Calculated properties

LC-ωPBE-D3(BJ)/SMD//B3LYP-D4 with no outer waters gives the aqueous conversion of [Ta(CH4N2O)(OH)5] (octahedral, singlet, ligand bound by 1 carbonyl O) to [TaO(CH4N2O)(OH)3] (trigonal bipyramidal, singlet, ligand bound by 1 carbonyl O) (balanced by liquid water; ligand, in any protonation state: urea) (remark: not checked against measurements) a standard Gibbs free energy change at 25 °C of 8.7 kJ mol⁻¹.
ωB97M-V/SMD//B3LYP-D4 with no outer waters predicts that the aqueous conversion of [VO(C3H2O4)(OH)(H2O)2] (distorted octahedral, singlet, ligand bound by 2 carboxyl O) to [VO2(C3H3O4)(H2O)2] (trigonal bipyramidal, singlet, ligand bound by 1 carboxyl O, protonated at carboxyl O) (balanced by liquid water; ligand, in any protonation state: malonate) (remark: not checked against measurements) has a standard Gibbs free energy change at 25 °C of 4.2 kJ mol⁻¹.